DFT results

With optB86b-vdW, we obtain for Au substituting for Ge in GeS2 (I-42d) (1 in 10) (remark: doubtful: it includes the strain energy of another functional's geometry) an energy of substitution of 3.11 eV.
With r²SCAN, we obtain for the neutral rhodium vacancy (V<sub>Rh</sub>) (11-fold site) in Rh<sub>3</sub>ZrGe<sub>2</sub> (P6<sub>3</sub>/mmc) (36-atom cell) a density of states within about 0.4 eV of the Fermi energy of 0.404 states/eV per atom.
With PET-OMAD-S (machine-learned potential), we obtain for BiCa<sub>4</sub>Te<sub>2</sub>Br (I4/mmm) (remark: without LO-TO splitting) an ω<sub>max</sub>(Γ) of 183 cm^-1.
With PET-OMat-S (machine-learned potential), we obtain for PtNiCu2Al6 (Cm) a minimum optical phonon frequency ω<sub>min</sub> at the Γ point (imaginary modes negative) of 102.5 cm^-1.
Calculations on Sn<sub>3</sub>PbSr<sub>2</sub>Se<sub>9</sub> (C2) with MACE-MPA-0 (machine-learned potential) yield an enthalpy of formation of -0.68 eV atom⁻¹.
Calculations on PtIrBa<sub>2</sub>Ge (P4/nmm) with r²SCAN yield a lattice constant a of 4.336 Å and a lattice constant c of 15.29 Å.
With HSE06, we obtain for Os<sub>2</sub>NpSi<sub>2</sub> (I4/mmm) a density of states within about 0.4 eV of the Fermi energy of 0.415 states/eV per atom, a degree of spin polarisation around E<sub>F</sub> of 3.70 % and a largest local spin magnetic moment μ<sub>spin</sub> of 3.610 μB.
With LDA, we obtain for AlPtU(10-10) (P-62m) (5.9 Å film) (remark: doubtful: it includes the strain energy of another functional's geometry) a surface energy σ of 2.04 J m-2.
Calculations on the (010) surface of Sc3GeTe2 (C2/c) (6.0 Å film) with r²SCAN yield an average distance from each atom to its closest neighbor of 2.780 Å, a film thickness t from the outermost nuclear positions of 4.481 Å and a minimum nearest-neighbour distance of 2.671 Å.
Calculations on the (100) surface of Ir2Pt (I4/mmm) (9.6 Å film) with optB88-vdW yield an electron work function of 5.33 eV.
With WC, we obtain for a neutral Ta vacancy in ZrTi2TaGe2 (P4mm) (24-atom cell) a density of states within about 0.4 eV of the Fermi energy of 0.819 states/eV per atom.
With SevenNet-l3i5 (machine-learned potential), we obtain for a neutral bismuth interstitial (Bi<sub>i</sub>) in Bi<sub>2</sub>Sn<sub>6</sub>Pd (P31m) (27-atom cell, from the pure elements) (remark: doubtful: a label or description may not fit the structure that was computed) a formation energy of 0.52 eV.
Calculations on Sn<sub>2</sub>In<sub>6</sub>Ag<sub>2</sub>Au<sub>5</sub>Cu (Fmm2) with r²SCAN (remark: doubtful) yield a density of states within about 0.4 eV of the Fermi energy of 0.305 states/eV per atom.
With HSE06, we obtain for monoclinic KPb2RbSb2 (Cm) a computed energy gap of 0.59 eV.
With r2SCAN+rVV10, we obtain for Sc<sub>2</sub>Ge(001) (P4/nmm) (7.4 Å film) a surface energy σ of 1.13 J m-2.
Calculations on Al<sub>2</sub>Pd<sub>5</sub>Mg (Fmmm) with PET-OMat-S (machine-learned potential) yield a volume of 15.1 Å³ per atom.
With MACE-MPA-0 (machine-learned potential), we obtain for Zr<sub>3</sub>HfP<sub>3</sub>O (Immm) (remark: doubtful: the cell and its end members may not have kept one structure) an E<sub>mix</sub> (ref. Zr<sub>4</sub>P<sub>3</sub>O and Hf<sub>4</sub>P<sub>3</sub>O, both Cmmm) of -10.43 meV atom⁻¹.
Calculations on the (100) surface of Fe4CoPt3 (I4/mmm) (3.8 Å film) with HISS (remark: doubtful: the cells may be in different spin or electronic states, so their differences needn't come from the stated change) yield a magnetization M of 2.17 Bohr magnetons per atom.
With PBEsol, we obtain for the neutral sulfur vacancy (V<sub>S</sub>) (site 1 of 2) in Cd<sub>3</sub>S<sub>2</sub>Te (P3m1) (24-atom cell, from the pure elements) a formation energy of 2.69 eV.
Calculations on MoTa<sub>6</sub>(101) (I4/mmm) (9.6 Å film) with r²SCAN yield a density of states within about 0.2 eV of the Fermi energy of 0.841 states/eV per atom.
Calculations on GaNiV(110) (I4mm) (3.8 Å film) with PBEsol yield an electron work function of 4.57 eV.
Calculations on Ra2PbTeO6 (Fm-3m) with r2SCAN+rVV10 yield an electron band mass of 0.36 m_0.
With HISS, we obtain for a silicon dopant on an aluminum site (Si<sub>Al</sub>) in H-phase AlTi<sub>2</sub>N (1 in 8) a density of states within about 0.4 eV of the Fermi energy of 0.324 states/eV per atom.
With PBEsol, we obtain for HfSnO4 (Pnc2) (remark: doubtful) a hole effective mass m<sub>h</sub>* harmonically averaged over directions of 2.365 m_0.
Calculations on a chromium dopant on a silicon site (Cr<sub>Si</sub>) in β-Y<sub>2</sub>Si<sub>2</sub>O<sub>7</sub> (C2/m) (25% Cr) with TASK yield a total magnetization of the cell of 2 μB and a largest local spin magnetic moment μ<sub>spin</sub> of 1.977 μB.
With PBEsol, we obtain for the (11-20) surface of CaZnPH (P63mc) (6.0 Å film) a VBM depth below vacuum of 4.25 eV.
Calculations on a sheet of SnGeSe2 (P21/c) (2 layers) with rVV10 (remark: doubtful) yield an electron band mass of 0.22 m_0.
Calculations on IrYGe(110) (Pnma) (3.6 Å film) with PBEsol yield an electron work function of 3.64 eV.
Calculations on a neutral C vacancy (site 2 of 2) in Si2CGe (Pmc21) (32-atom cell) with r²SCAN yield a density of states within about 0.4 eV of the Fermi energy of 0.149 states/eV per atom.
Calculations on a neutral Sc-on-Ga antisite in Sc2AgGa (Fm-3m) (32-atom cell) with HSE06 yield a density of states within about 0.4 eV of the Fermi energy of 0.581 states/eV per atom.
With HSE06, we obtain for neutral hydrogen in an interstitial position (H<sub>i</sub>) in CrW<sub>3</sub>CN<sub>3</sub> (P3m1) (32-atom cell) a density of states within about 0.4 eV of the Fermi energy of 0.420 states/eV per atom.
Calculations on C15 Cr<sub>2</sub>Ta with rSCAN yield a density of states within about 0.4 eV of the Fermi energy of 0.953 states/eV per atom.